{"compound": "H–Si(100)(2×1) with one Si–H bond per dimer atom", "system": "surface Si atom (bonded to 3 Si, and to Sb of the adsorbate; level with the adsorbate-free surface's top heavy atom) beside the adsorbed product of the step Si-H* + SbCl3 → Si-SbCl2* + HCl, θ = 0.85 nm⁻²", "method": "r²SCAN ΔSCF on r²SCAN+rVV10 geometries", "remark": "its lab check passed, but had no case like this; the product may have lower forms; less sure, as electrons probably drifted into a level that the hole pulls down", "Si 2p3/2 BE (vs. E_vac of the adsorbate-free surface, one-point calibration to experiment) [eV]": 104.09, "ΔEB(Si 2p3/2) relative to the substrate line [eV]": 0.24, "Si 2p3/2 core-level shift from the substrate line (final-state part only) [eV]": 0.03}
{"compound": "clean (0001) surface of β-Si3N4", "system": "surface Si atom (bonded to 3 N, and to N of the adsorbate; 0.2 Å below the adsorbate-free surface's top heavy atom; one of 3 alike) beside reacted Ti(NMe2)4 (split into C6H18N3Ti (on N and Si) and C2H6N (on Si)), θ = 0.67 nm⁻²", "method": "HSE06 ΔSCF on r²SCAN+rVV10 geometries", "remark": "its lab check passed, but had no case like this; the surface is metastable, as it has a lower form; other products may be lower", "Si 2p3/2 BE (vs. E_vac of the adsorbate-free surface, one-point calibration to experiment) [eV]": 107.08, "ΔEB(Si 2p3/2) relative to the substrate line [eV]": 0.27}